First-principles data

r2SCAN-L gives monoclinic Y3Sc3C2 [C2, No. 5] (remark: doubtful: it includes the strain energy of another functional's geometry) a mixing energy relative to Y3C and Sc3C in the Immm structure of 32.26 meV/atom. GAM predicts that a film, in (010) orientation, of SrYAuSe3 (thickness ≈ 8 Å, indices referred to the ordered cell, S substituted for the outermost Se) has an electron affinity of 3.41 eV. GGA-PBEsol predicts that tetragonal Sr2Sc2Bi2S(100) surface [I4/mmm, No. 139] (4.9 Å thick film) has a work function Φ of 2.62 eV. LDA gives orthorhombic V2TiMoS8 [Pmm2, No. 25] an electronic density of states near the Fermi level (within about 0.4 eV) of 0.572 states/eV per atom, a spin polarization ratio near the Fermi energy of 6.73 % and a max. atomic spin moment ms of 0.634 μ_B. BLYP predicts that a Pd_Ni center in rhombohedral NiCuSn6 [R-3, No. 148] (1/4 substitution) has an electronic density of states near the Fermi level (within about 0.4 eV) of 0.455 states/eV per atom. GGA-PBEsol predicts that Ti6Sn2O [P-3m1] has a volume of 15.6 Å³ per atom. HSE gives trigonal Na2ThF6 [P-31m, No. 162] a formation enthalpy of -3.67 eV atom⁻¹. HISS predicts that monoclinic In4Ga2Te3Se3 [Cm, No. 8] has a calculated Eg of 1.23 eV.